DFT results

Compound  Space group  Case  Functional  Remark  Result
fluorite-type AuGa2  -  -  DFT (PBEsol)  not checked against measurements  product of bulk resistivity and electron mean free path, ρ₀λ, for constant mean free path 10.2 ×10⁻¹⁶ Ω m²
interstitial O near the interface of SiO2 on Si(001) under 1.5% biaxial compression  -  8.1 Å into the Si from interface 1, bonded to 2 Si at charge 0, Fermi level at the VBM of Si, against O2 molecules  r2SCAN meta-GGA  one site in one model; not converged with the cell's size; not checked against measurements  defect formation energy in charge state 0 -2.90 eV
gas-phase dissociative ionization e⁻ + SiMe2(SiMe3) → SiMe(SiMe3) + CH3⁺ + 2 e⁻  -  -  PBE0-D3(BJ)//ωB97X-D3(BJ)  not checked against measurements  0 K thermochemical threshold energy 13.07 eV
slab model of the monoclinic ZrO2 (-101) surface (P21/c, free-standing, 7 cation layers)  -  without adsorbed species  r2SCAN+rVV10  not checked against measurements  surface stress σs parallel to the 5.23 Å side of the cell (+ tensile, − compressive) -3.65 N/m; surface stress perpendicular to the 5.23 Å cell edge (tensile positive) 1.23 N/m; magnitude of the surface shear stress along the 5.23 Å cell edge 0.12 N/m
Ga–Tc pair (neutral atoms, isolated)  -  lowest state found, repulsive part of V(R), classical collision of moving Tc with stationary Ga, lab-frame projectile energy  scalar-relativistic r2SCAN  not checked against measurements  nuclear stopping power per unit atomic number density at 240 eV 495 eV Å²; nuclear stopping power per unit atomic number density at 721 eV 924 eV Å²; nuclear stopping power per unit atomic number density at 2404 eV 1680 eV Å²; nuclear stopping power per unit atomic number density at 7213 eV 2750 eV Å²
tetragonal (P42/nmc) Hf0.5Zr0.5O2 with Mg on 3.12% of the cation sites and compensating vacancies on 1.56% of the O sites  -  clamped to the polar phase's (111) plane at +3% biaxial strain, in its own lowest orientation, one quasi-random Zr16Hf15MgO63 cell  DFT-LDA  the same calculation in r2SCAN+rVV10 missed its lab check; the tetragonal cell is distorted, and is tetragonal only on average  energy above the polar Pca2_1 film -10.5 meV per formula unit
diamond cubic Si  Fd-3m  Zn on Si's site, charge 0, spin 1, about C3v symmetry, nucleus: Si with 4 Si at 2.33 to 2.36 Å, 3.95 Å from the atom with the most spin, mean of 3 alike  HSE06 hybrid DFT  the ground state is unsure; sensitive to the k-mesh; the isotropic part lacks core polarization  ²⁹Si isotropic hyperfine coupling constant 3.33 MHz; axial spin-dipolar term b of the ²⁹Si A-tensor (A∥ = a_iso + 2b) -0.74 MHz
MgAl2O4 spinel  Fd-3m  N atom occupying an O lattice site  DD-RSH-CAM  this method missed its lab check on levels  free-to-bound emission linewidth at room temperature (electron capture in charge state 0) 0.87 eV
gaseous MoCp2Me2⁻  -  doublet, anion of: bis(cyclopentadienyl)dimethylmolybdenum  PBE0-D3(BJ)//ωB97X-D3(BJ)  -  ΔE_elec (quartet − doublet) 0.18 eV
amorphous InGaZnO4 (cooled at 270 K/ps)  -  Ga atom (bonded to 4 O; 3.32 Å from the defect) at an O vacancy holding one H (charge +1; as H on metal; the missing O was bonded to 2 In, 1 Ga and 1 Zn; nearest metals Ga at 1.8 Å, Zn at 2.2 Å, In at 2.6 Å, In at 2.8 Å and Ga at 3.3 Å)  r2SCAN meta-GGA  not checked against measurements; a learned potential made the glass; without the cell's charged background, about 0.2 eV higher per unit of positive charge; with the core hole its sign may differ  initial-state Ga 1s core-level binding energy shift relative to the Ga average in the defect-free film 0.05 eV; initial-state gallium 1s core-electron binding energy minus that of the same atom without the defect 0.03 eV
zincblende GaP  F-43m  Hf atom occupying a Ga lattice site, charge +1, defect conc. 1E20 cm-3, w/o free-carrier scattering  r2SCAN + T-matrix and Boltzmann transport  this method missed its lab check on dopants that give free carriers; the defect's scattering is probably a little low  LTC at room temperature with a 20 nm boundary MFP 5.68 W/m·K; LTC at room temperature with a 100 nm boundary MFP 10.9 W/m·K; LTC at room temperature with a 1000 nm boundary MFP 18.0 W/m·K
non-crystalline Ga-Zn oxide of metal composition Ga:Zn = 5:1  -  Ga atom (bonded to 5 O; 3.48 Å from the defect) at an O vacancy (charge +2; the missing O was bonded to 2 Ga and 1 Zn; nearest metals Ga at 2.0 Å, Zn at 2.4 Å, Ga at 2.9 Å, Ga at 3.0 Å and Ga at 3.1 Å)  r2SCAN meta-GGA  such values missed their lab check; a learned potential made the glass; includes a lasting rearrangement of the glass  ⁷¹Ga NMR quadrupolar coupling parameter C_Q -8.5 MHz; electric-field-gradient (EFG) asymmetry η 0.65
clean InN (10-10)  -  reaction Sc (adatom) + In (top layer) → Sc (top layer) + In (adatom) (an adatom's exchange into the top layer), lateral cell area of 1.61 nm²  r2SCAN+rVV10  not checked against measurements  activation barrier 0.25 eV; backward reaction barrier 1.92 eV
gaseous FeCl2(CO)2  -  name: dicarbonyldichloroiron  ωB97M-V//ωB97X-D3(BJ)  -  Fe 3d character of the excess-electron orbital in the relaxed anion 59 %; C 2p character of the excess-electron orbital in the relaxed anion 17 %; Cl 3p character of the excess-electron orbital in the relaxed anion 11 %; O 2p character of the excess-electron orbital in the relaxed anion 10 %; r_rms of the extra electron's orbital in the relaxed anion 1.6 angstrom
silylation channel of the gas-phase SiBr4 + Si2H6 reaction leading to SiH3SiBr3 + SiH3Br  -  -  PW6B95-D3(BJ)//ωB97X-D3(BJ)  not checked against measurements  heat of reaction ΔH at 298 K -12.9 kJ mol⁻¹
gamma TiAl  -  -  DFT (PBEsol)  not checked against measurements  square of the intraband plasma energy along the a axis 26.0 eV²; squared Drude plasma frequency (ħω_p)² along c 21.1 eV²
gaseous RhCp(N2)  -  name: (cyclopentadienyl)(dinitrogen)rhodium  PBE0-D3(BJ)//ωB97X-D3(BJ)  the singlet is spin-contaminated, so the true gap may differ much; a ground state's spin is unsure  electronic energy of the singlet state with respect to the triplet state 0.12 eV
crystalline SiO2 in the α-cristobalite form, (101) face, with 4.9 F atoms/nm²  -  top Si atom (originally bonded to 3 O and 1 F) carrying 1 CF3COO (the surface has 1 F fewer), A = 1.63 nm² per surface cell  r2SCAN+rVV10  -  Si Bader charge 3.36 e; sum of the Bader charges of the ligands -0.85 e; outward displacement of the Si atom 0.00 angstrom; d_min(Si–surface) 1.60 angstrom; number of remaining Si–surface bonds 3
outward transport of hydrogen atoms at the Al3Ta (110) facet terminated by aluminum  -  the most weakly bound atom of an adsorbed layer of 10.0 H atoms/nm² (7 per cell), with the others left on the surface, from its most stable site up to 2.15 Å deep to that on the surface, no tunneling  rev-vdW-DF2 + harmonic transition-state theory  not checked against measurements  log10 k (k in s⁻¹) at 200 °C 11.0; log10 k (k in s⁻¹) at 300 °C 11.4; log10 k (k in s⁻¹) at 400 °C 11.7
gas-phase abstraction from MoO2F2 by atomic hydrogen to form MoO2F and HF  -  -  PW6B95-D3(BJ)//ωB97X-D3(BJ)  the same calculation in ωB97M-V missed its lab check on activation energies  activation enthalpy ΔH‡ at 298 K for the doublet pathway from isolated reactants 51.0 kJ mol⁻¹
In_i in amorphous Ta2O5  -  EF at midgap  HSE06 on r2SCAN geometries  not checked against measurements; a learned potential made the glass  preferred charge state 3 e
amorphous indium gallium zinc oxide with an atomic ratio of In:Ga:Zn = 1:1:2  -  Zn atom (bonded to 4 O; 3.79 Å from the defect) at an O vacancy holding one H (charge +1; as H on metal; the missing O was bonded to 1 In, 1 Ga and 2 Zn; nearest metals Zn at 1.9 Å, Ga at 1.9 Å, In at 2.2 Å, Zn at 2.4 Å and In at 3.4 Å)  r2SCAN meta-GGA  such values missed their lab check; a learned potential made the glass  C_Q(⁶⁷Zn) 35.5 MHz; electric-field-gradient (EFG) asymmetry η 0.75
bare Co(0001)  -  surface Co atom (bonded to H and 9 Co, and to B of the adsorbate; level with the adsorbate-free surface's top heavy atom; one of 2 alike) beside reacted B2H6 (split into B2H5 (on Co) and H (on Co)), coverage 1.19 per nm²  r2SCAN ΔSCF on r2SCAN+rVV10 geometries  its lab check passed, but had no case like this; other products may be lower; about the mean of a spin-split line  ΔEB(Co 2p3/2) relative to the substrate line 0.01 eV; Co 2p3/2 BE shift from the substrate line (initial-state part only) -0.11 eV; final-state contribution to the Co 2p3/2 core-level shift relative to the substrate peak 0.12 eV
IrH(CO)3* → IrH(CO)2* + CO* on Ir(111)  -  -  rev-vdW-DF2  -  iridium-carbon distance in the activated complex (bond being broken) 2.43 angstrom; absolute value of the transition-state imaginary frequency, frozen slab 100 cm-1; Q_ads^TS (Bader, net) -0.07 e; zero-point vibrational energy correction to the forward reaction barrier -0.01 eV